Ca2(O2)F2 in P63/mmc | HSE06 hybrid DFT | calculated band gap 5.76 eV
tetragonal lead titanium oxide in P4mm | HSE06 hybrid DFT | calculated band gap 3.06 eV
RuPt2P6 in P-31m | HSE06 hybrid DFT | calculated band gap 0.00 eV
Ge2Si5As in P-3m1 | HSE06 hybrid DFT | calculated band gap 0.72 eV
NaFeS2 in Pna21 | HSE06 hybrid DFT | calculated band gap 2.55 eV
AgHgCdInS4 in Pc | r²SCAN+rVV10 | calculated band gap 0.77 eV
Ti2PoO6 in P-1 | r²SCANh | calculated band gap 3.62 eV
Mg4GeSi in Cmmm | r2SCAN meta-GGA | calculated band gap 0.00 eV